PET-OMat-S+D3(BJ) (machine-learned potential) predicts that a neutral S vacancy (site 2 of 5) in W2MoS5Te (space group Cm) (27-atom cell, from the pure elements) has an E_f of 3.40 eV.
PBE+D3 predicts that a neutral Te vacancy (V_Te) (site 1 of 4) in Sb2SeTe2 (space group P1) (30-atom supercell, elemental reference states) (remark: doubtful: it includes the strain energy of another functional's geometry) has an E_f of 1.48 eV.
PET-MAD-S 1.6 (machine-learned potential) predicts that a neutral Os vacancy (V_Os) in CsOs2O6 (space group I41/amd) (36-atom supercell, elemental reference states) has an E_f of 4.18 eV.
MACE-MPA-0 (machine-learned potential) predicts that a neutral O vacancy (V_O) (site 1 of 2) in YLuO3 (space group R32) (30-atom supercell, elemental reference states) has an E_f of 6.53 eV.
MACE-MPA-0 (machine-learned potential) gives a neutral Cd vacancy (V_Cd) in CdInAlO4 (space group Cm) (biaxially strained by -1.6% in the (11-20) plane (ordered-cell indices), supercell of 28 atoms, chemical potentials of the pure elements) an E_f of 3.88 eV.
GGA-PBEsol predicts that a neutral Si-on-Pd antisite (Si_Pd) in orthorhombic PdSi (Si-rich limit, 32-atom supercell) has an E_f of 1.55 eV.
r²SCAN gives a neutral monovacancy (V_Ag) (site 2 of 2) in Ag (space group C2/m) (27-atom supercell, elemental reference states) (remark: doubtful) an E_f of 0.77 eV.
GGA-PBEsol predicts that a neutral W-on-Nb antisite (W_Nb) in NbW2CN2 (space group C2) (24-atom supercell, elemental reference states) has an E_f of 1.81 eV.
PET-OMat-S (machine-learned potential) gives a neutral As-on-Tl antisite (As_Tl) in Tl3AsSe3 (space group R3m) (28-atom supercell, elemental reference states) an E_f of 1.62 eV.
GGA-PBE gives a neutral W vacancy (V_W) (4-fold site) in NaInW2O8 (space group P2) (24-atom supercell, elemental reference states) (remark: doubtful: it includes the strain energy of another functional's geometry) an E_f of 11.69 eV.
GGA-PBE gives a neutral Rh vacancy (V_Rh) in LiRhAl2 (space group I4/mmm) (+2% biaxial (001) strain, 32-atom supercell, elemental reference states) an E_f of 3.15 eV.
GGA-PBEsol predicts that neutral B in an interstitial position (B_i) in D019 WCo3 (W-rich limit, 24-atom supercell) has an E_f of 0.88 eV.